Relaxed structures from a DFT study of Ag substituting for Cu at the Σ5 (210)[001] symmetric tilt grain boundary in fcc Cu; one Ag atom per 0.14 nm² of boundary, pulled along its normal at 0 K with the lateral lattice held, 30-site bicrystal 3.6 Å across at its narrowest with boundaries 12 Å apart

They can include metastable forms, forms that only their symmetry keeps from distorting, and reference structures, such as a clean host or a free molecule. Many lattices were held, and may come from another functional. Learned potentials proposed many of the starting structures, and made any amorphous part.

A periodic cell (2 Ag and 28 Cu atoms), relaxed in r2SCAN with the lattice held, which leaves a compressive stress of 4.6 GPa along z:
30
Lattice="3.5828 0 0 -1.7914 4.0057 0 0 0 24.735" pbc="T T T"
Ag 0.891 0.017 0.008
Cu 0.893 2.432 1.191
Cu 2.685 0.854 1.842
Cu -0.898 3.262 2.658
Cu 0.894 1.626 3.469
Cu 2.685 0.029 4.226
Cu -0.897 2.42 5.013
Cu 0.895 0.805 5.81
Cu 0.896 3.2 6.573
Cu 2.688 1.584 7.37
Cu -0.895 3.976 8.157
Cu 0.896 2.379 8.914
Cu 2.688 0.743 9.724
Cu -0.896 3.151 10.542
Cu 0.896 1.573 11.192
Ag 0.898 3.99 12.375
Cu 0.895 1.575 13.557
Cu -0.897 3.153 14.209
Cu 2.687 0.745 15.025
Cu 0.894 2.381 15.835
Cu -0.897 3.979 16.593
Cu 2.686 1.587 17.379
Cu 0.894 3.202 18.177
Cu 0.893 0.807 18.94
Cu -0.898 2.423 19.737
Cu 2.684 0.031 20.524
Cu 0.893 1.628 21.281
Cu -0.899 3.264 22.091
Cu 2.685 0.856 22.909
Cu 0.892 2.433 23.559

A periodic cell (2 Ag and 28 Cu atoms), relaxed in r2SCAN with the lattice held, which leaves a tensile stress of 1.3 GPa along z:
30
Lattice="3.5828 0 0 -1.7914 4.0057 0 0 0 25.4771" pbc="T T T"
Ag -0.904 3.959 0.006
Cu 0.89 2.361 1.223
Cu 2.683 0.779 1.925
Cu -0.901 3.199 2.747
Cu 0.891 1.582 3.571
Cu 0.891 3.998 4.364
Cu -0.899 2.399 5.165
Cu 0.892 0.799 5.98
Cu 0.894 3.204 6.773
Cu 2.686 1.604 7.587
Cu 0.895 0.004 8.389
Cu 0.895 2.419 9.181
Cu 2.687 0.802 10.006
Cu -0.896 3.221 10.827
Cu 0.897 1.639 11.53
Ag 2.691 0.041 12.746
Cu 0.897 1.639 13.963
Cu -0.896 3.22 14.665
Cu 2.687 0.8 15.486
Cu 0.895 2.416 16.31
Cu 0.895 0 17.103
Cu 2.686 1.6 17.904
Cu 0.894 3.201 18.718
Cu 0.893 0.796 19.511
Cu -0.899 2.397 20.325
Cu 0.891 3.996 21.127
Cu 0.892 1.581 21.92
Cu -0.9 3.198 22.743
Cu 2.683 0.778 23.565
Cu 0.89 2.361 24.267

A periodic cell (2 Ag and 28 Cu atoms), relaxed in r2SCAN with the lattice held, which leaves a tensile stress of 6.4 GPa along z:
30
Lattice="3.5828 0 0 -1.7914 4.0057 0 0 0 26.2191" pbc="T T T"
Ag -0.9 3.923 0.006
Cu 0.894 2.319 1.261
Cu 2.687 0.732 2.011
Cu -0.896 3.158 2.839
Cu 0.896 1.559 3.676
Cu 0.896 3.98 4.5
Cu -0.895 2.391 5.318
Cu 0.896 0.802 6.151
Cu 0.897 3.214 6.969
Cu 2.688 1.625 7.802
Cu 0.897 0.035 8.62
Cu 0.896 2.457 9.444
Cu 2.687 0.857 10.281
Cu -0.897 3.283 11.11
Cu 0.896 1.696 11.86
Ag 2.689 0.091 13.115
Cu 0.895 1.695 14.37
Cu -0.899 3.281 15.121
Cu 2.684 0.854 15.949
Cu 0.893 2.455 16.786
Cu 0.893 0.032 17.61
Cu 2.684 1.622 18.428
Cu 0.893 3.211 19.261
Cu 0.892 0.798 20.079
Cu -0.899 2.388 20.913
Cu 0.893 3.978 21.73
Cu 0.893 1.556 22.555
Cu -0.898 3.157 23.392
Cu 2.686 0.73 24.22
Cu 0.892 2.317 24.97

A periodic cell (2 Ag and 28 Cu atoms), relaxed in r2SCAN with the lattice held, which leaves a tensile stress of 10.3 GPa along z:
30
Lattice="3.5828 0 0 -1.7914 4.0057 0 0 0 26.9612" pbc="T T T"
Ag -0.898 3.897 0.004
Cu 0.897 2.289 1.302
Cu 2.689 0.698 2.1
Cu -0.893 3.128 2.936
Cu 0.898 1.54 3.785
Cu 0.898 3.967 4.637
Cu -0.893 2.384 5.472
Cu 0.899 0.802 6.323
Cu 0.9 3.221 7.166
Cu 2.692 1.639 8.017
Cu 0.901 0.056 8.851
Cu 0.9 2.482 9.704
Cu 2.691 0.893 10.553
Cu -0.892 3.323 11.391
Cu 0.901 1.731 12.186
Ag 2.693 0.121 13.484
Cu 0.898 1.728 14.784
Cu -0.895 3.319 15.579
Cu 2.688 0.888 16.416
Cu 0.896 2.477 17.266
Cu 0.896 0.051 18.118
Cu 2.687 1.634 18.953
Cu 0.895 3.215 19.804
Cu 0.895 0.796 20.646
Cu -0.897 2.377 21.498
Cu 0.894 3.961 22.333
Cu 0.894 1.534 23.184
Cu -0.897 3.124 24.034
Cu 2.686 0.696 24.873
Cu 0.894 2.288 25.666

A periodic cell (2 Ag and 28 Cu atoms), relaxed in r2SCAN with the lattice held, which leaves a tensile stress of 13.3 GPa along z:
30
Lattice="3.5828 0 0 -1.7914 4.0057 0 0 0 27.7032" pbc="T T T"
Ag -0.892 3.894 0.002
Cu 0.9 2.282 1.356
Cu 2.691 0.681 2.191
Cu -0.892 3.108 3.039
Cu 0.899 1.525 3.899
Cu 0.898 3.953 4.775
Cu -0.893 2.372 5.626
Cu 0.899 0.794 6.495
Cu 0.899 3.215 7.358
Cu 2.69 1.638 8.226
Cu 0.899 0.056 9.078
Cu 0.899 2.485 9.954
Cu 2.689 0.902 10.814
Cu -0.893 3.331 11.662
Cu 0.899 1.732 12.497
Ag 2.692 0.121 13.853
Cu 0.9 1.733 15.208
Cu -0.892 3.333 16.044
Cu 2.691 0.905 16.892
Cu 0.9 2.487 17.751
Cu 0.9 0.059 18.628
Cu 2.691 1.64 19.48
Cu 0.9 3.219 20.349
Cu 0.899 0.797 21.211
Cu -0.892 2.375 22.079
Cu 0.898 3.957 22.931
Cu 0.9 1.528 23.808
Cu -0.892 3.111 24.667
Cu 2.691 0.683 25.515
Cu 0.9 2.283 26.35

A periodic cell (2 Ag and 28 Cu atoms), relaxed in r2SCAN with the lattice held, which leaves a tensile stress of 15.5 GPa along z:
30
Lattice="3.5828 0 0 -1.7914 4.0057 0 0 0 28.4453" pbc="T T T"
Cu 0.903 2.293 1.438
Cu 2.693 0.684 2.301
Cu -0.889 3.107 3.158
Cu 0.9 1.527 4.026
Cu 0.899 3.955 4.921
Cu -0.892 2.373 5.787
Cu 0.9 0.794 6.669
Cu 0.898 3.215 7.547
Cu 2.69 1.637 8.429
Cu 0.899 0.055 9.295
Cu 0.897 2.483 10.191
Cu 2.687 0.902 11.056
Cu -0.895 3.325 11.916
Cu 0.895 1.715 12.777
Ag 2.685 0.106 14.219
Cu 0.893 1.715 15.661
Cu -0.897 3.324 16.523
Cu 2.686 0.901 17.381
Cu 0.896 2.482 18.249
Cu 0.897 0.055 19.144
Cu 2.688 1.636 20.01
Cu 0.897 3.215 20.892
Cu 0.898 0.794 21.77
Cu -0.894 2.372 22.652
Cu 0.897 3.954 23.518
Cu 0.899 1.526 24.414
Cu -0.891 3.107 25.28
Cu 2.692 0.684 26.139
Cu 0.902 2.294 27.001
Ag -0.889 3.903 28.442

A periodic cell (2 Ag and 28 Cu atoms), relaxed in r2SCAN with the lattice held, which leaves a tensile stress of 16.4 GPa along z:
30
Lattice="3.5828 0 0 -1.7914 4.0057 0 0 0 29.1874" pbc="T T T"
Cu 0.901 2.308 1.591
Cu 2.691 0.692 2.45
Cu -0.891 3.11 3.31
Cu 0.899 1.528 4.181
Cu 0.897 3.953 5.082
Cu -0.893 2.37 5.952
Cu 0.899 0.79 6.836
Cu 0.898 3.209 7.722
Cu 2.69 1.628 8.607
Cu 0.899 0.046 9.477
Cu 0.898 2.472 10.378
Cu 2.688 0.889 11.249
Cu -0.895 3.307 12.11
Cu 0.895 1.691 12.967
Ag 2.687 0.106 14.592
Cu 0.895 1.693 16.217
Cu -0.895 3.31 17.074
Cu 2.688 0.892 17.935
Cu 0.898 2.475 18.805
Cu 0.899 0.05 19.707
Cu 2.69 1.632 20.577
Cu 0.897 3.213 21.461
Cu 0.899 0.794 22.347
Cu -0.893 2.374 23.232
Cu 0.897 3.957 24.102
Cu 0.899 1.531 25.003
Cu -0.891 3.113 25.874
Cu 2.691 0.694 26.734
Cu 0.901 2.309 27.592
Ag -0.889 3.902 29.183

A periodic cell (2 Ag and 28 Cu atoms), relaxed in PBEsol with the lattice held, which leaves a compressive stress of 4.2 GPa along z:
30
Lattice="3.5692 0 0 -1.7846 3.9905 0 0 0 24.6412" pbc="T T T"
Ag 0.884 0.002 -0.002
Cu 0.886 2.415 1.172
Cu 2.671 0.844 1.809
Cu -0.898 3.245 2.633
Cu 0.887 1.614 3.441
Cu 2.672 0.025 4.195
Cu -0.897 2.408 4.982
Cu 0.888 0.799 5.778
Cu 0.89 3.187 6.539
Cu 2.675 1.578 7.335
Cu -0.894 3.961 8.121
Cu 0.891 2.372 8.875
Cu 2.677 0.741 9.683
Cu -0.893 3.142 10.507
Cu 0.893 1.571 11.144
Ag 0.894 3.984 12.318
Cu 0.893 1.572 13.492
Cu -0.893 3.143 14.13
Cu 2.677 0.742 14.954
Cu 0.891 2.373 15.762
Cu -0.894 3.962 16.516
Cu 2.675 1.578 17.302
Cu 0.89 3.187 18.098
Cu 0.889 0.8 18.859
Cu -0.897 2.408 19.655
Cu 2.672 0.025 20.442
Cu 0.887 1.614 21.196
Cu -0.898 3.244 22.004
Cu 2.671 0.844 22.828
Cu 0.886 2.414 23.465

A periodic cell (2 Ag and 28 Cu atoms), relaxed in PBEsol with the lattice held, which leaves a tensile stress of 1.8 GPa along z:
30
Lattice="3.5692 0 0 -1.7846 3.9905 0 0 0 25.3805" pbc="T T T"
Ag -0.908 3.938 -0.001
Cu 0.879 2.35 1.204
Cu 2.665 0.774 1.895
Cu -0.905 3.187 2.722
Cu 0.881 1.575 3.544
Cu 0.88 3.983 4.334
Cu -0.904 2.39 5.135
Cu 0.881 0.796 5.949
Cu 0.882 3.192 6.739
Cu 2.667 1.599 7.552
Cu 0.883 0.005 8.354
Cu 0.883 2.413 9.143
Cu 2.668 0.801 9.965
Cu -0.902 3.214 10.794
Cu 0.883 1.638 11.482
Ag 2.67 0.051 12.689
Cu 0.883 1.638 13.895
Cu -0.902 3.214 14.584
Cu 2.668 0.802 15.412
Cu 0.883 2.414 16.234
Cu 0.882 0.006 17.024
Cu 2.666 1.6 17.825
Cu 0.881 3.194 18.638
Cu 0.88 0.797 19.429
Cu -0.904 2.391 20.242
Cu 0.879 3.984 21.044
Cu 0.88 1.576 21.833
Cu -0.905 3.187 22.655
Cu 2.664 0.776 23.484
Cu 0.878 2.351 24.173

A periodic cell (2 Ag and 28 Cu atoms), relaxed in PBEsol with the lattice held, which leaves a tensile stress of 7.0 GPa along z:
30
Lattice="3.5692 0 0 -1.7846 3.9905 0 0 0 26.1197" pbc="T T T"
Ag -0.908 3.899 0
Cu 0.879 2.303 1.242
Cu 2.665 0.722 1.981
Cu -0.905 3.14 2.816
Cu 0.88 1.545 3.651
Cu 0.879 3.958 4.473
Cu -0.905 2.374 5.29
Cu 0.88 0.791 6.122
Cu 0.88 3.195 6.939
Cu 2.666 1.612 7.771
Cu 0.881 0.028 8.589
Cu 0.881 2.442 9.41
Cu 2.666 0.846 10.245
Cu -0.904 3.265 11.08
Cu 0.882 1.685 11.818
Ag 2.669 0.09 13.06
Cu 0.883 1.685 14.302
Cu -0.903 3.266 15.04
Cu 2.666 0.847 15.875
Cu 0.882 2.443 16.71
Cu 0.882 0.029 17.532
Cu 2.666 1.613 18.35
Cu 0.881 3.195 19.182
Cu 0.881 0.791 19.998
Cu -0.904 2.374 20.83
Cu 0.88 3.959 21.648
Cu 0.88 1.545 22.47
Cu -0.904 3.141 23.304
Cu 2.665 0.722 24.139
Cu 0.879 2.303 24.878

A periodic cell (2 Ag and 28 Cu atoms), relaxed in PBEsol with the lattice held, which leaves a tensile stress of 11.0 GPa along z:
30
Lattice="3.5692 0 0 -1.7846 3.9905 0 0 0 26.8589" pbc="T T T"
Cu 0.876 2.278 1.277
Cu 2.662 0.691 2.061
Cu -0.907 3.111 2.906
Cu 0.877 1.527 3.753
Cu 0.877 3.943 4.603
Cu -0.907 2.364 5.439
Cu 0.877 0.788 6.289
Cu 0.878 3.197 7.13
Cu 2.663 1.62 7.98
Cu 0.879 0.041 8.815
Cu 0.878 2.458 9.666
Cu 2.663 0.873 10.512
Cu -0.906 3.292 11.358
Cu 0.88 1.705 12.142
Ag 2.667 0.103 13.424
Cu 0.881 1.704 14.706
Cu -0.905 3.291 15.49
Cu 2.665 0.87 16.335
Cu 0.88 2.455 17.182
Cu 0.881 0.039 18.033
Cu 2.665 1.617 18.868
Cu 0.88 3.194 19.718
Cu 0.88 0.785 20.559
Cu -0.905 2.361 21.409
Cu 0.879 3.94 22.245
Cu 0.879 1.523 23.096
Cu -0.906 3.109 23.942
Cu 2.663 0.689 24.787
Cu 0.878 2.277 25.571
Ag -0.91 3.878 26.855

A periodic cell (2 Ag and 28 Cu atoms), relaxed in PBEsol with the lattice held, which leaves a tensile stress of 14.3 GPa along z:
30
Lattice="3.5692 0 0 -1.7846 3.9905 0 0 0 27.5982" pbc="T T T"
Cu 0.883 2.278 1.321
Cu 2.667 0.683 2.146
Cu -0.902 3.101 3.002
Cu 0.883 1.521 3.86
Cu 0.882 3.939 4.736
Cu -0.902 2.361 5.588
Cu 0.883 0.787 6.458
Cu 0.883 3.197 7.319
Cu 2.668 1.623 8.189
Cu 0.883 0.046 9.041
Cu 0.883 2.463 9.917
Cu 2.667 0.884 10.775
Cu -0.903 3.302 11.631
Cu 0.882 1.707 12.457
Ag 2.667 0.103 13.786
Cu 0.881 1.708 15.12
Cu -0.904 3.303 15.947
Cu 2.666 0.886 16.803
Cu 0.881 2.465 17.66
Cu 0.882 0.047 18.537
Cu 2.666 1.624 19.39
Cu 0.881 3.199 20.259
Cu 0.881 0.788 21.12
Cu -0.904 2.362 21.99
Cu 0.881 3.939 22.841
Cu 0.881 1.522 23.718
Cu -0.904 3.101 24.575
Cu 2.667 0.683 25.432
Cu 0.881 2.279 26.258
Ag -0.904 3.883 27.589

A periodic cell (2 Ag and 28 Cu atoms), relaxed in PBEsol with the lattice held, which leaves a tensile stress of 16.7 GPa along z:
30
Lattice="3.5692 0 0 -1.7846 3.9905 0 0 0 28.3374" pbc="T T T"
Cu 0.885 2.294 1.382
Cu 2.67 0.689 2.243
Cu -0.9 3.102 3.11
Cu 0.884 1.524 3.978
Cu 0.883 3.94 4.875
Cu -0.901 2.36 5.743
Cu 0.883 0.785 6.629
Cu 0.883 3.193 7.508
Cu 2.668 1.618 8.395
Cu 0.883 0.039 9.262
Cu 0.883 2.455 10.16
Cu 2.667 0.876 11.027
Cu -0.903 3.288 11.895
Cu 0.882 1.683 12.756
Ag 2.665 0.078 14.154
Cu 0.881 1.682 15.549
Cu -0.903 3.287 16.412
Cu 2.667 0.874 17.279
Cu 0.883 2.452 18.147
Cu 0.883 0.037 19.044
Cu 2.667 1.616 19.911
Cu 0.883 3.192 20.799
Cu 0.884 0.783 21.676
Cu -0.901 2.358 22.562
Cu 0.884 3.937 23.43
Cu 0.884 1.522 24.328
Cu -0.9 3.1 25.195
Cu 2.67 0.687 26.062
Cu 0.885 2.291 26.926
Ag -0.9 3.898 28.325

A periodic cell (2 Ag and 28 Cu atoms), relaxed in PBEsol with the lattice held, which leaves a tensile stress of 18.2 GPa along z:
30
Lattice="3.5692 0 0 -1.7846 3.9905 0 0 0 29.0767" pbc="T T T"
Cu 0.883 2.312 1.493
Cu 2.667 0.699 2.377
Cu -0.902 3.105 3.251
Cu 0.881 1.527 4.125
Cu 0.881 3.941 5.035
Cu -0.903 2.36 5.914
Cu 0.882 0.782 6.81
Cu 0.881 3.189 7.7
Cu 2.666 1.612 8.598
Cu 0.882 0.031 9.476
Cu 0.881 2.445 10.386
Cu 2.664 0.866 11.26
Cu -0.905 3.273 12.135
Cu 0.879 1.66 13.017
Ag 2.662 0.06 14.52
Cu 0.878 1.659 16.029
Cu -0.906 3.271 16.91
Cu 2.663 0.864 17.785
Cu 0.879 2.443 18.659
Cu 0.88 0.029 19.57
Cu 2.664 1.61 20.448
Cu 0.879 3.188 21.344
Cu 0.88 0.78 22.235
Cu -0.905 2.358 23.132
Cu 0.879 3.94 24.01
Cu 0.88 1.525 24.92
Cu -0.904 3.104 25.794
Cu 2.666 0.698 26.67
Cu 0.882 2.31 27.55
Ag -0.9 3.91 29.054

A periodic cell (2 Ag and 28 Cu atoms), relaxed in PBEsol with the lattice held, which leaves a tensile stress of 18.3 GPa along z:
30
Lattice="3.5692 0 0 -1.7846 3.9905 0 0 0 29.4463" pbc="T T T"
Cu 0.881 2.314 1.623
Cu 2.665 0.701 2.496
Cu -0.904 3.104 3.367
Cu 0.879 1.527 4.241
Cu 0.877 3.94 5.151
Cu -0.906 2.36 6.03
Cu 0.878 0.781 6.924
Cu 0.878 3.191 7.815
Cu 2.662 1.612 8.71
Cu 0.878 0.032 9.588
Cu 0.877 2.445 10.498
Cu 2.66 0.867 11.372
Cu -0.909 3.272 12.245
Cu 0.875 1.658 13.118
Ag 2.659 0.071 14.701
Cu 0.877 1.656 16.293
Cu -0.907 3.271 17.168
Cu 2.663 0.865 18.039
Cu 0.879 2.445 18.913
Cu 0.881 0.03 19.823
Cu 2.664 1.611 20.702
Cu 0.88 3.188 21.596
Cu 0.881 0.782 22.487
Cu -0.904 2.359 23.382
Cu 0.88 3.939 24.259
Cu 0.882 1.526 25.17
Cu -0.902 3.104 26.044
Cu 2.668 0.699 26.916
Cu 0.883 2.314 27.787
Ag -0.899 3.892 29.426

A periodic cell (2 Ag and 28 Cu atoms), relaxed in RPBE with the lattice held, which leaves a compressive stress of 3.4 GPa along z:
30
Lattice="3.6801 0 0 -1.84 4.1144 0 0 0 25.4065" pbc="T T T"
Ag 0.91 0.008 0.003
Cu 0.912 2.495 1.22
Cu 2.753 0.872 1.886
Cu -0.927 3.346 2.726
Cu 0.914 1.664 3.556
Cu 2.754 0.025 4.337
Cu -0.925 2.483 5.144
Cu 0.915 0.824 5.961
Cu 0.917 3.284 6.748
Cu 2.758 1.626 7.565
Cu -0.922 4.085 8.373
Cu 0.919 2.443 9.153
Cu 2.76 0.762 9.983
Cu -0.92 3.235 10.823
Cu 0.921 1.612 11.49
Ag 0.923 4.097 12.706
Cu 0.922 1.61 13.923
Cu -0.919 3.233 14.59
Cu 2.76 0.761 15.43
Cu 0.919 2.441 16.26
Cu -0.921 4.082 17.039
Cu 2.759 1.624 17.847
Cu 0.918 3.282 18.664
Cu 0.917 0.822 19.451
Cu -0.924 2.481 20.268
Cu 2.756 0.022 21.076
Cu 0.916 1.663 21.855
Cu -0.926 3.344 22.686
Cu 2.754 0.871 23.526
Cu 0.913 2.493 24.193

A periodic cell (2 Ag and 28 Cu atoms), relaxed in RPBE with the lattice held, which leaves a tensile stress of 1.1 GPa along z:
30
Lattice="3.6801 0 0 -1.84 4.1144 0 0 0 26.1687" pbc="T T T"
Ag -0.927 4.067 0.002
Cu 0.914 2.429 1.254
Cu 2.756 0.802 1.975
Cu -0.925 3.287 2.817
Cu 0.915 1.626 3.663
Cu 0.915 4.106 4.478
Cu -0.925 2.463 5.301
Cu 0.915 0.818 6.136
Cu 0.916 3.286 6.953
Cu 2.757 1.642 7.787
Cu -0.923 4.113 8.61
Cu 0.917 2.479 9.426
Cu 2.757 0.818 10.271
Cu -0.924 3.303 11.113
Cu 0.917 1.676 11.834
Ag 2.76 0.037 13.087
Cu 0.917 1.675 14.339
Cu -0.924 3.302 15.06
Cu 2.757 0.816 15.901
Cu 0.917 2.477 16.747
Cu -0.923 4.112 17.563
Cu 2.757 1.64 18.385
Cu 0.917 3.284 19.22
Cu 0.916 0.816 20.037
Cu -0.925 2.46 20.872
Cu 0.915 4.104 21.694
Cu 0.916 1.624 22.51
Cu -0.925 3.285 23.356
Cu 2.756 0.801 24.198
Cu 0.915 2.428 24.919

A periodic cell (2 Ag and 28 Cu atoms), relaxed in RPBE with the lattice held, which leaves a tensile stress of 4.9 GPa along z:
30
Lattice="3.6801 0 0 -1.84 4.1144 0 0 0 26.9309" pbc="T T T"
Ag -0.927 4.02 -0.001
Cu 0.916 2.376 1.29
Cu 2.757 0.744 2.061
Cu -0.923 3.236 2.909
Cu 0.918 1.591 3.768
Cu 0.917 4.077 4.616
Cu -0.923 2.444 5.455
Cu 0.917 0.81 6.309
Cu 0.919 3.286 7.151
Cu 2.759 1.653 8.005
Cu 0.919 0.019 8.844
Cu 0.918 2.505 9.692
Cu 2.759 0.86 10.55
Cu -0.922 3.351 11.399
Cu 0.92 1.718 12.171
Ag 2.763 0.072 13.464
Cu 0.921 1.717 14.755
Cu -0.921 3.348 15.527
Cu 2.759 0.856 16.375
Cu 0.919 2.501 17.233
Cu 0.92 0.014 18.081
Cu 2.759 1.648 18.92
Cu 0.92 3.282 19.774
Cu 0.918 0.806 20.617
Cu -0.923 2.439 21.47
Cu 0.918 4.073 22.309
Cu 0.917 1.587 23.158
Cu -0.923 3.232 24.015
Cu 2.757 0.741 24.864
Cu 0.916 2.374 25.636

A periodic cell (2 Ag and 28 Cu atoms), relaxed in RPBE with the lattice held, which leaves a tensile stress of 7.9 GPa along z:
30
Lattice="3.6801 0 0 -1.84 4.1144 0 0 0 27.6931" pbc="T T T"
Ag -0.928 4.003 -0.002
Cu 0.914 2.352 1.338
Cu 2.755 0.713 2.156
Cu -0.926 3.205 3.013
Cu 0.914 1.572 3.883
Cu 0.914 4.062 4.76
Cu -0.926 2.433 5.616
Cu 0.914 0.805 6.488
Cu 0.914 3.287 7.354
Cu 2.755 1.66 8.227
Cu 0.915 0.031 9.083
Cu 0.916 2.521 9.959
Cu 2.755 0.887 10.83
Cu -0.925 3.38 11.686
Cu 0.917 1.742 12.505
Ag 2.76 0.091 13.846
Cu 0.919 1.741 15.186
Cu -0.922 3.38 16.004
Cu 2.758 0.887 16.86
Cu 0.919 2.52 17.731
Cu 0.919 0.031 18.607
Cu 2.759 1.659 19.463
Cu 0.918 3.286 20.336
Cu 0.917 0.805 21.201
Cu -0.923 2.432 22.074
Cu 0.916 4.061 22.93
Cu 0.916 1.572 23.807
Cu -0.924 3.206 24.677
Cu 2.756 0.713 25.533
Cu 0.914 2.352 26.351

A periodic cell (2 Ag and 28 Cu atoms), relaxed in RPBE with the lattice held, which leaves a tensile stress of 10.1 GPa along z:
30
Lattice="3.6801 0 0 -1.84 4.1144 0 0 0 28.4553" pbc="T T T"
Ag -0.93 4.017 -0.002
Cu 0.913 2.361 1.395
Cu 2.754 0.714 2.253
Cu -0.926 3.203 3.12
Cu 0.913 1.574 4
Cu 0.912 4.063 4.901
Cu -0.927 2.435 5.774
Cu 0.913 0.809 6.665
Cu 0.913 3.291 7.551
Cu 2.753 1.665 8.442
Cu 0.914 0.037 9.314
Cu 0.913 2.526 10.215
Cu 2.753 0.898 11.096
Cu -0.927 3.388 11.962
Cu 0.913 1.74 12.821
Ag 2.754 0.087 14.222
Cu 0.913 1.743 15.623
Cu -0.927 3.391 16.48
Cu 2.753 0.902 17.348
Cu 0.914 2.531 18.228
Cu 0.914 0.042 19.128
Cu 2.754 1.669 20.001
Cu 0.914 3.295 20.892
Cu 0.914 0.812 21.779
Cu -0.927 2.437 22.669
Cu 0.912 4.065 23.542
Cu 0.913 1.576 24.443
Cu -0.926 3.204 25.323
Cu 2.753 0.715 26.189
Cu 0.914 2.362 27.05

A periodic cell (2 Ag and 28 Cu atoms), relaxed in RPBE with the lattice held, which leaves a tensile stress of 11.7 GPa along z:
30
Lattice="3.6801 0 0 -1.84 4.1144 0 0 0 29.2175" pbc="T T T"
Cu 0.911 2.372 1.49
Cu 2.751 0.716 2.374
Cu -0.93 3.202 3.25
Cu 0.909 1.574 4.136
Cu 0.908 4.064 5.055
Cu -0.931 2.435 5.941
Cu 0.909 0.807 6.845
Cu 0.909 3.29 7.746
Cu 2.749 1.663 8.649
Cu 0.909 0.034 9.535
Cu 0.909 2.523 10.454
Cu 2.747 0.896 11.341
Cu -0.932 3.381 12.216
Cu 0.907 1.724 13.1
Ag 2.746 0.07 14.602
Cu 0.907 1.726 16.105
Cu -0.932 3.382 16.989
Cu 2.748 0.898 17.864
Cu 0.909 2.525 18.751
Cu 0.911 0.036 19.669
Cu 2.751 1.665 20.555
Cu 0.91 3.291 21.458
Cu 0.911 0.81 22.36
Cu -0.93 2.437 23.263
Cu 0.909 4.064 24.149
Cu 0.91 1.576 25.067
Cu -0.929 3.202 25.955
Cu 2.751 0.718 26.829
Cu 0.911 2.374 27.715
Ag -0.929 4.028 29.209

A periodic cell (2 Ag and 28 Cu atoms), relaxed in RPBE with the lattice held, which leaves a tensile stress of 12.0 GPa along z:
30
Lattice="3.6801 0 0 -1.84 4.1144 0 0 0 29.9797" pbc="T T T"
Cu 0.92 2.385 1.678
Cu 2.759 0.726 2.546
Cu -0.921 3.209 3.417
Cu 0.918 1.581 4.309
Cu 0.916 4.07 5.226
Cu -0.923 2.443 6.114
Cu 0.918 0.816 7.014
Cu 0.917 3.297 7.92
Cu 2.758 1.671 8.82
Cu 0.918 0.045 9.707
Cu 0.917 2.534 10.626
Cu 2.755 0.904 11.516
Cu -0.925 3.387 12.389
Cu 0.915 1.728 13.253
Ag 2.754 0.102 14.985
Cu 0.913 1.725 16.71
Cu -0.925 3.385 17.574
Cu 2.755 0.902 18.447
Cu 0.916 2.53 19.338
Cu 0.918 0.042 20.256
Cu 2.757 1.668 21.144
Cu 0.916 3.295 22.043
Cu 0.917 0.813 22.95
Cu -0.923 2.439 23.85
Cu 0.915 4.066 24.738
Cu 0.917 1.578 25.657
Cu -0.921 3.206 26.547
Cu 2.758 0.723 27.42
Cu 0.92 2.382 28.288
Ag -0.922 4.014 29.972
